Simulation summary

1. Bi2Si2O7 [C2/m]: PBEsol hole mass (harmonic mean over directions) 0.894 m_e
2. CsIBr2 [R-3m]: rev-vdW-DF2 hole mass (harmonic mean over directions) 1.554 m_e
3. Th2S2SeH2 [R-3m]: TASK (remark: doubtful) hole mass (harmonic mean over directions) 1.732 m_e
4. Li8O2BrCl3 [Amm2]: PBEsol (remark: doubtful) hole mass (harmonic mean over directions) 1.715 m_e
5. Y2TaNbN4O2 [Pm]: WC hole mass (harmonic mean over directions) 0.912 m_e
6. Sc2AsPS8 [P1]: rev-vdW-DF2 hole mass (harmonic mean over directions) 1.388 m_e, energy of mixing from ScPS4 and ScAsS4 in the P-1 structure 2.713 meV/atom
7. RaSr2S3 [P-3m1]: PBEsol hole mass (harmonic mean over directions) 0.591 m_e, shear modulus (Hill average) 29.43 GPa, Young's modulus (Hill average) 73.53 GPa, elastic constant C11 83.61 GPa, elastic constant C12 26.16 GPa
8. Mg2Zn8Se2Te3S5 [Pm]: PBEsol+D3(BJ) hole mass (harmonic mean over directions) 0.320 m_e
9. Rb4ZrTiSb4 [I222]: r2SCAN hole mass (harmonic mean over directions) 0.354 m_e, energy of mixing from Rb2TiSb2 and Rb2ZrSb2 in the Ibam structure 3.024 meV/atom
10. BaBi2B2O7 [R32]: HSE06 hole mass (harmonic mean over directions) 1.134 m_e
11. In2NbVO8 [I-4]: PBEsol+U hole mass (harmonic mean over directions) 1.969 m_e
12. Ag2HgO4 [I4_1/a]: r2SCAN (remark: doubtful) hole mass (harmonic mean over directions) 2.759 m_e
13. Li2PbGeS2Se2 [P2]: PBEsol hole mass (harmonic mean over directions) 0.550 m_e
14. SrC2 [C2/m]: BEEF-vdW (remark: doubtful) hole mass (harmonic mean over directions) 4.041 m_e
15. SrGe2IBr5 [Cm]: LDA hole mass (harmonic mean over directions) 1.971 m_e
16. Cs2ThH2S4 [P-1]: PBEsol hole mass (harmonic mean over directions) 1.007 m_e, shear modulus (Hill average) 10.09 GPa, Young's modulus (Hill average) 26.22 GPa, Poisson's ratio (Hill average) 0.299, longitudinal speed of sound in a polycrystal 2.897 km/s